Calculated properties

| crystal | case | method | remark | total electron-impact ionization cross section at 10 eV [Å²] | total electron-impact ionization cross section at 12 eV [Å²] | total electron-impact ionization cross section at 15 eV [Å²] | total electron-impact ionization cross section at 20 eV [Å²] | total electron-impact ionization cross section at 30 eV [Å²] | total electron-impact ionization cross section at 50 eV [Å²] |
|---|---|---|---|---|---|---|---|---|---|
| gaseous MoI3 | name: molybdenum triiodide | binary-encounter-Bethe (BEB) theory on G0W0 levels//ωB97X-D3(BJ) | not checked against measurements | 0.371 | 2.65 | 7.20 | 12.7 | 18.9 | 22.0 |
| gaseous CFBrI | name: bromofluoroiodomethyl radical | binary-encounter-Bethe (BEB) theory on G0W0 levels//ωB97X-D3(BJ) | not checked against measurements | 0.102 | 0.810 | 2.66 | 5.38 | 8.99 | 11.6 |
| gaseous AsF2 | name: arsenic difluoride | binary-encounter-Bethe (BEB) theory on G0W0 levels//ωB97X-D3(BJ) | not checked against measurements | 0.0550 | 0.221 | 0.496 | 1.47 | 3.22 | 4.90 |
| gaseous SbMe | name: methylantimony | binary-encounter-Bethe (BEB) theory on G0W0 levels//ωB97X-D3(BJ) | not checked against measurements | 0.629 | 1.58 | 2.85 | 4.97 | 7.38 | 8.65 |